Relaxed structures from a DFT study of Mo on In's site in InP (F-43m)

They can include metastable forms and reference structures, such as a clean host or a free molecule. Learned potentials proposed many of the starting structures, and made any amorphous part.

A periodic cell (In107MoP108, charge +1, net moment 2 μB), relaxed in HSE06:
216
Lattice="0 0 17.7201 0 17.7203 0 -17.7203 0 0" pbc="T T T"
In -11.802 0 0.001
In -5.919 0 0
In -2.942 2.941 0.024
In -8.86 2.955 0
In -5.896 5.896 0.002
In 0 5.919 0
In -14.766 8.86 0
In -8.86 8.86 0
In -2.954 8.86 0
In -11.823 11.823 0.002
In 0 11.802 0
In -14.777 14.778 0.024
In -8.86 14.766 0
Mo -17.717 17.716 0.004
P -16.339 1.384 1.381
P -1.385 16.338 1.382
P -10.335 1.477 1.477
P -4.437 1.475 1.474
P -13.312 4.409 1.474
P -7.383 4.429 1.476
P -1.475 4.437 1.474
P -16.243 7.386 1.477
P -10.343 7.377 1.474
P -4.429 7.383 1.476
P -13.291 10.338 1.476
P -7.377 10.343 1.474
P -1.477 10.335 1.477
P -16.245 13.284 1.475
P -10.338 13.291 1.476
P -4.409 13.312 1.474
P -13.284 16.246 1.475
P -7.386 16.243 1.477
In -2.944 0.026 2.943
In -11.815 2.95 2.95
In -0.026 2.943 2.943
In -14.77 5.906 2.95
In -2.949 11.815 2.95
In -17.696 14.777 2.943
In -5.906 14.77 2.95
In -14.778 17.697 2.942
In -8.86 0 2.955
In -5.912 2.959 2.958
In -8.862 5.907 2.953
In -2.959 5.912 2.958
In -11.814 8.859 2.953
In -5.907 8.862 2.953
In 0 8.86 2.955
In -14.762 11.809 2.958
In -8.859 11.813 2.953
In -11.809 14.762 2.958
P -13.312 1.474 4.409
P -7.382 1.476 4.429
P -1.474 1.474 4.436
P -16.246 4.409 4.408
P -10.341 4.427 4.427
P -4.431 4.431 4.43
P -13.293 7.38 4.427
P -7.384 7.384 4.428
P -1.476 7.382 4.429
P -16.245 10.338 4.429
P -10.336 10.336 4.428
P -4.427 10.341 4.427
P -13.289 13.289 4.431
P -7.38 13.293 4.427
P -1.474 13.312 4.409
P -16.246 16.246 4.436
P -10.338 16.245 4.429
P -4.409 16.246 4.409
In -5.897 0.002 5.897
In 0 0 5.918
In -14.77 2.95 5.905
In -8.862 2.953 5.907
In -2.959 2.959 5.911
In -11.814 5.906 5.906
In -5.909 5.909 5.909
In -0.002 5.897 5.897
In -14.768 8.859 5.907
In -8.86 8.86 5.907
In -2.952 8.862 5.907
In -17.718 11.823 5.897
In -11.811 11.811 5.909
In -5.906 11.814 5.906
In -14.762 14.762 5.911
In -8.859 14.768 5.907
In -2.949 14.77 5.906
In -11.823 17.718 5.897
P -16.243 1.477 7.386
P -10.343 1.473 7.378
P -4.429 1.476 7.382
P -13.293 4.427 7.379
P -7.384 4.428 7.384
P -1.476 4.429 7.382
P -16.246 7.377 7.377
P -10.338 7.383 7.382
P -4.428 7.384 7.384
P -13.292 10.336 7.384
P -7.383 10.338 7.382
P -1.473 10.343 7.378
P -16.245 13.292 7.383
P -10.336 13.292 7.384
P -4.427 13.293 7.379
P -13.291 16.245 7.383
P -7.377 16.246 7.377
P -1.477 16.243 7.386
In -14.766 0 8.86
In -8.86 0 8.86
In -2.954 0 8.86
In -11.813 2.952 8.858
In -5.907 2.953 8.862
In 0 2.955 8.86
In -14.768 5.907 8.859
In -8.86 5.907 8.86
In -2.953 5.907 8.862
In -11.813 8.86 8.86
In -5.907 8.86 8.86
In 0 8.86 8.86
In -14.767 11.813 8.861
In -8.86 11.813 8.86
In -2.952 11.813 8.858
In -11.814 14.768 8.861
In -5.907 14.768 8.859
In 0 14.766 8.86
P -13.291 1.476 10.337
P -7.377 1.473 10.343
P -1.477 1.477 10.334
P -16.245 4.429 10.337
P -10.336 4.428 10.336
P -4.427 4.427 10.34
P -13.292 7.384 10.336
P -7.383 7.383 10.337
P -1.473 7.377 10.343
P -16.246 10.343 10.343
P -10.338 10.338 10.337
P -4.428 10.336 10.336
P -13.293 13.293 10.34
P -7.384 13.292 10.336
P -1.476 13.291 10.337
P -16.243 16.243 10.334
P -10.343 16.246 10.343
P -4.429 16.245 10.337
In -11.823 0.002 11.823
In 0 0 11.801
In -2.95 2.95 11.815
In -14.762 2.959 11.808
In -8.859 2.953 11.813
In -17.718 5.897 11.823
In -11.811 5.909 11.811
In -5.906 5.906 11.814
In -14.768 8.862 11.813
In -8.86 8.86 11.813
In -2.953 8.859 11.813
In -11.814 11.814 11.814
In -5.909 11.811 11.811
In -0.002 11.823 11.823
In -14.77 14.77 11.815
In -8.862 14.768 11.813
In -2.959 14.762 11.808
In -5.897 17.718 11.823
P -16.246 1.475 13.283
P -10.338 1.476 13.291
P -4.408 1.474 13.312
P -13.29 4.431 13.29
P -7.38 4.427 13.293
P -1.474 4.408 13.312
P -16.245 7.383 13.291
P -10.336 7.384 13.292
P -4.427 7.38 13.293
P -13.293 10.341 13.293
P -7.384 10.336 13.292
P -1.476 10.338 13.291
P -16.246 13.312 13.311
P -10.341 13.293 13.293
P -4.431 13.29 13.289
P -13.311 16.246 13.311
P -7.383 16.245 13.291
P -1.475 16.246 13.283
In -14.777 0.026 14.776
In -8.86 0 14.766
In -17.695 2.942 14.778
In -5.905 2.95 14.77
In -11.809 2.959 14.761
In -14.762 5.912 14.761
In -8.859 5.907 14.767
In -2.95 5.905 14.77
In -11.813 8.862 14.768
In -5.907 8.859 14.767
In 0 8.86 14.766
In -14.77 11.815 14.77
In -8.862 11.813 14.767
In -2.959 11.809 14.761
In -11.815 14.77 14.77
In -5.912 14.762 14.761
In -0.026 14.777 14.776
In -2.942 17.695 14.778
P -13.283 1.474 16.246
P -7.386 1.477 16.243
P -16.246 4.437 16.245
P -10.338 4.429 16.245
P -4.408 4.408 16.246
P -13.291 7.383 16.245
P -7.377 7.377 16.247
P -1.477 7.386 16.243
P -16.243 10.335 16.243
P -10.343 10.343 16.247
P -4.429 10.338 16.245
P -13.311 13.311 16.246
P -7.383 13.291 16.245
P -1.474 13.283 16.246
P -10.335 16.243 16.243
P -4.437 16.246 16.245
P -1.377 1.377 16.342
P -16.338 16.338 16.335
In -14.777 2.944 17.694
In -11.823 5.897 17.718
In -5.897 11.823 17.718
In -2.945 14.777 17.694

A periodic cell (In107MoP108, net moment 1 μB), relaxed in HSE06:
216
Lattice="0 0 17.7201 0 17.7203 0 -17.7203 0 0" pbc="T T T"
In -11.815 0 0
In -5.905 0 0
In -14.794 2.928 0.002
In -8.86 2.953 0
In -11.824 5.898 -0.001
In -5.897 5.898 0
In 0 5.905 0
In -14.768 8.86 0
In -8.86 8.86 0
In -2.953 8.86 0
In -11.823 11.822 0.001
In -5.897 11.823 -0.001
In 0 11.816 0
In -8.86 14.768 0
In -2.926 14.793 0.003
Mo -17.718 17.718 0.002
P -16.342 1.382 1.379
P -1.379 16.339 1.382
P -10.338 1.477 1.476
P -4.429 1.477 1.474
P -13.309 4.416 1.471
P -7.382 4.428 1.476
P -1.476 4.43 1.477
P -16.244 7.384 1.476
P -10.341 7.379 1.474
P -4.428 7.383 1.477
P -13.292 10.338 1.477
P -7.379 10.342 1.474
P -1.476 10.337 1.476
P -16.245 13.291 1.476
P -10.339 13.292 1.476
P -4.412 13.305 1.471
P -13.292 16.243 1.474
P -7.383 16.244 1.476
In -2.926 0.012 2.927
In 0.001 2.929 2.928
In -11.821 2.952 2.947
In -5.9 14.769 2.947
In -0.002 14.791 2.929
In -14.795 17.71 2.927
In -8.86 0 2.951
In -5.904 2.952 2.952
In -14.769 5.906 2.951
In -8.861 5.905 2.951
In -2.953 5.904 2.952
In -11.814 8.86 2.952
In -5.907 8.86 2.951
In 0 8.86 2.952
In -14.768 11.817 2.952
In -8.859 11.816 2.951
In -2.952 11.815 2.951
In -11.816 14.768 2.952
P -13.314 1.473 4.406
P -7.382 1.475 4.428
P -1.473 1.477 4.431
P -16.248 4.417 4.412
P -10.341 4.426 4.427
P -4.43 4.43 4.43
P -13.291 7.382 4.428
P -7.384 7.383 4.428
P -1.477 7.383 4.429
P -16.243 10.337 4.428
P -10.336 10.338 4.428
P -4.429 10.339 4.428
P -13.29 13.291 4.43
P -7.38 13.295 4.427
P -1.473 13.303 4.413
P -16.247 16.243 4.43
P -10.339 16.245 4.427
P -4.406 16.248 4.406
In -11.827 0.001 5.893
In -5.894 0 5.893
In 0 0 5.907
In -14.772 2.952 5.9
In -8.861 2.95 5.905
In -2.953 2.953 5.905
In -11.814 5.905 5.905
In -5.907 5.906 5.907
In -0.001 5.899 5.897
In -14.768 8.86 5.906
In -8.86 8.86 5.906
In -2.953 8.861 5.907
In -11.813 11.815 5.906
In -5.906 11.816 5.905
In 0.001 11.821 5.897
In -14.768 14.768 5.905
In -8.86 14.77 5.905
In -2.948 14.769 5.901
P -16.244 1.477 7.383
P -10.343 1.472 7.377
P -4.429 1.475 7.381
P -13.293 4.426 7.38
P -7.384 4.427 7.383
P -1.476 4.429 7.382
P -16.246 7.379 7.379
P -10.337 7.382 7.382
P -4.43 7.383 7.384
P -13.291 10.338 7.384
P -7.383 10.338 7.383
P -1.474 10.341 7.38
P -16.244 13.291 7.382
P -10.337 13.293 7.383
P -4.428 13.295 7.38
P -13.292 16.245 7.381
P -7.377 16.248 7.377
P -1.476 16.244 7.383
In -14.768 0 8.86
In -8.86 0 8.86
In -2.952 0 8.86
In -11.815 2.95 8.859
In -5.906 2.95 8.861
In 0 2.953 8.86
In -14.768 5.905 8.859
In -8.86 5.905 8.86
In -2.952 5.905 8.861
In -11.813 8.86 8.86
In -5.907 8.86 8.86
In 0 8.86 8.86
In -14.768 11.815 8.861
In -8.86 11.815 8.86
In -2.952 11.815 8.859
In -11.815 14.77 8.86
In -5.906 14.77 8.859
In 0 14.767 8.86
P -13.292 1.475 10.338
P -7.377 1.472 10.343
P -1.476 1.477 10.336
P -16.244 4.429 10.338
P -10.337 4.427 10.336
P -4.428 4.426 10.34
P -13.291 7.383 10.336
P -7.383 7.382 10.337
P -1.474 7.379 10.341
P -16.246 10.341 10.341
P -10.337 10.338 10.337
P -4.43 10.338 10.336
P -13.293 13.295 10.34
P -7.384 13.293 10.337
P -1.476 13.291 10.338
P -16.244 16.244 10.336
P -10.343 16.248 10.343
P -4.428 16.245 10.338
In -11.827 -0.001 11.827
In -5.894 0.001 11.827
In 0 0 11.813
In -14.768 2.953 11.815
In -8.859 2.95 11.815
In -2.948 2.952 11.82
In -11.813 5.906 11.813
In -5.906 5.905 11.814
In 0 5.899 11.823
In -14.768 8.86 11.814
In -8.86 8.86 11.814
In -2.953 8.86 11.813
In -11.814 11.816 11.814
In -5.907 11.815 11.813
In -0.001 11.822 11.823
In -14.772 14.769 11.819
In -8.861 14.77 11.815
In -2.953 14.768 11.815
P -16.247 1.478 13.289
P -10.339 1.475 13.292
P -4.406 1.472 13.314
P -13.29 4.43 13.29
P -7.38 4.426 13.293
P -1.472 4.416 13.308
P -16.243 7.383 13.291
P -10.336 7.383 13.291
P -4.429 7.382 13.292
P -13.291 10.339 13.291
P -7.384 10.338 13.291
P -1.477 10.338 13.291
P -16.248 13.304 13.308
P -10.34 13.295 13.293
P -4.43 13.291 13.29
P -13.314 16.248 13.314
P -7.382 16.245 13.292
P -1.473 16.244 13.289
In -14.795 0.012 14.793
In -8.86 0 14.769
In -0.002 2.928 14.793
In -11.816 2.952 14.767
In -5.9 2.952 14.772
In -14.768 5.904 14.767
In -8.859 5.905 14.769
In -2.951 5.905 14.769
In -11.814 8.861 14.768
In -5.907 8.86 14.768
In 0 8.86 14.768
In -14.769 11.815 14.769
In -8.861 11.816 14.769
In -2.952 11.817 14.768
In -11.82 14.769 14.772
In -5.904 14.769 14.768
In 0.002 14.792 14.792
In -2.925 17.71 14.793
P -13.291 1.477 16.246
P -7.383 1.477 16.244
P -16.244 4.43 16.243
P -10.339 4.428 16.244
P -4.411 4.415 16.249
P -13.292 7.383 16.243
P -7.379 7.379 16.246
P -1.476 7.384 16.244
P -16.244 10.337 16.244
P -10.341 10.341 16.246
P -4.429 10.338 16.243
P -13.308 13.304 16.248
P -7.382 13.292 16.244
P -1.476 13.292 16.244
P -10.338 16.244 16.244
P -4.429 16.244 16.246
P -1.377 1.38 16.342
P -16.34 16.339 16.34
In -2.925 2.927 17.718
In -14.793 14.792 17.717
